Computed values

With rev-vdW-DF2, we obtain for an ordered monolayer of the alcohol C4H10O (R-OH → RO* + ½ H2, R = butyl) on unmodified ruthenium (0001) (4.54 molecules per nm², 2 per cell) a number of gauche bonds in the tails of 0 per cell, a mean number of bonds to the surface of 2.5 per molecule and a mean bond length from the molecule's O to the surface's Ru of 2.16 Å. Calculations on the gas-phase reaction Hf(NMe2)3(OMe) → Hf(NMe2)3 + OMe with ωB97M(2)//PBE0-D3(BJ) (remark: not checked against measurements) yield a bond dissociation enthalpy at 298 K of 506.1 kJ/mol. Calculations on an O atom (bonded to 1 In and 2 Ga at 1.83 to 2.16 Å) in low-density non-crystalline InGaZnO4 (mass density 5.53 g/cm³) (defect-free, quenched sample 4) with HSE06 on r²SCAN geometries (remark: such values missed their lab check; a learned potential made the glass) yield a quadrupole coupling C_Q of ¹⁷O of 4.05 MHz. With DFT-HSE06, we obtain for a Sn atom occupying a Ga lattice site (Sn(Ga)) in CuAu-ordered Ga0.5Al0.5As (an ordered alloy, with the pure elements as reservoirs) (remark: not checked against measurements) a formation energy with Fermi level in mid gap of 1.03 eV, a most stable charge with Fermi level in mid gap of 1 e and a formation energy with Fermi level at valence band top (charge +1) of 0.11 eV. Calculations on the reaction O-H* + O-Sn(NMe2)3* → (O)2Sn(NMe2)2* + HNMe2 (later ligand exchange; following O-H* + Sn(NMe2)4 → O-Sn(NMe2)3* + HNMe2; the grafted Sn is bonded to one O of the surface) on OH-terminated amorphous SiO2 (4.1 OH/nm²) (1.45 nm² cell) with rev-vdW-DF2//r²SCAN+rVV10 (remark: r2SCAN+rVV10 missed its lab check on barriers; one patch of a glass that a learned potential made) yield an activation barrier of 0.35 eV, a reverse barrier (from the adsorbed products) of 0.72 eV and an overall barrier (largest rise from any state to a later one, desorption included) of 0.78 eV. With HSE06 on r²SCAN geometries, we obtain for the (111) intrinsic stacking fault in CdTe (F-43m, cubic) (under 2% compressive biaxial strain in the plane, repeated every 42 Å) (remark: not checked against measurements; a shift away from the gap comes only from the repetition) a theoretical band gap narrowing of -0.003 eV, a valence band edge relative to the perfect crystal's of 0.004 eV and a conduction band edge relative to the perfect crystal's of 0.007 eV. With binary-encounter-Bethe (BEB) theory on Hartree-Fock orbitals with an ωB97M-V threshold, we obtain for gaseous SbF5 (name: antimony pentafluoride) (remark: not checked against measurements; its ionization threshold is unsure) a peak total electron-impact ionization cross section of 7.27 Å² and an electron energy at the peak of the ionization cross section of 124 eV. With optB86b-vdW, we obtain for a bilayer of H-MoSTe (S-Mo-Te from the bottom) on MoSe2 midway between AbA BaB and AbA CbC stacking (sites lettered from the bottom, anions in capitals, strained to a common lattice) (remark: not checked against measurements) an electrostatic potential step (vacuum above minus below) of 1361.0 mV. With LAK ΔSCF on r²SCAN geometries, we obtain for a hydroxyl's O at interstitial H (charge -1; with two electrons trapped on metals) in amorphous indium zinc oxide with an atomic In:Zn ratio of 1:2 (remark: a learned potential made the glass; most sites may ionize in a larger cell; some sites include a lasting rearrangement of the glass; most sites are probably less stable than at charge +1) a scatter (1σ) of the core-level O 1s binding-energy shift (over 8 sites) of 0.57 eV. Calculations on SiHF adsorbed on the silicon-terminated (021) face of the C49 polymorph of TiSi2 (a axis shortest, b axis longest) with rev-vdW-DF2 yield a shortest bond from adsorbate Si to surface Si of 2.38 Å, a F-Si bond length within the adsorbate of 1.62 Å and a Si-H bond length within the adsorbate of 1.50 Å. Calculations on Cr-doped layered hexagonal AlN (4.17% of cation sites, layers held flat) (stress-free, one quasi-random Al46Cr2N48 cell) with r²SCAN+rVV10 yield an effective coordination number of Al of 4.7, a mean bond length of Al of 1.947 Å, an effective coordination number of Cr of 4.9, a mean bond length of Cr of 2.009 Å, an effective coordination number of N of 4.7 and a mean bond length of N of 1.949 Å. Calculations on the band of the N-H stretch of hydrogen-bonded NH bonded to two Si (the lower in wavenumber of 2 such; one mode per cell) at the reacting site after the step N-H* + SiMe3Cl → N-SiMe2Cl* + CH4 on (0001) surface of β-Si3N4 bearing 6.0 NH2 and 6.0 NH per square nanometer (1.5 nm² cell) with r²SCAN+rVV10 (remark: the product may have lower forms) yield a mean length of the stretching bonds of 1.032 Å, a Cartesian force constant between the bond's two atoms (along the bond) of 33.1 eV/Å² and a hydrogen-bond length from H to N of 1.83 Å. With optB88-vdW//rev-vdW-DF2, we obtain for atomic P adsorbed on Mo/N-terminated β-Mo2N(001) (remark: the same calculation in rev-vdW-DF2 missed its lab check) a formation energy (against PH3(g) and H2(g)) of -2.43 eV. Calculations on Ti(NH3)Cl(ads) → Ti(NH3)(ads) + Cl(ads) on TiN(100) with mixed N/Ti termination with optB88-vdW//rev-vdW-DF2 (remark: this method puts whole depositions too far uphill) yield a reaction energy (each species adsorbed separately) of 1.15 eV. With r²SCAN ΔSCF on r²SCAN+rVV10 geometries, we obtain for an O atom (in C5MoO5; bonded to C; one of 5 alike) of reacted Mo(CO)6 (split into C5MoO5 (on Ge) and CO (on Ge)) on bare Ge(100) slab with p(2×2) dimer buckling (coverage 0.78 per nm²) (remark: its lab check passed, but had no case like this; other products may be lower; less sure, as electrons probably drifted into a level that the hole pulls down) a core-level O 1s binding energy (from the vacuum level of the adsorbate-free surface, calibrated to one measured line) of 537.83 eV. With r²SCAN+rVV10, we obtain for Cu(111) slab, initially bare, with F surface coverage of 27.3 atoms per square nanometre (0.66 nm² cell) (remark: a rebuilt layer, which a real surface needn't reach; from a provisional projection) a mean ICOHP of the intact back bonds to Cu before the modification (lifted surface Cu bonded to 5 F of the added atoms) of -0.92 eV and a mean ICOHP of the intact back bonds to Cu after the modification (lifted surface Cu bonded to 5 F of the added atoms) of -0.04 eV.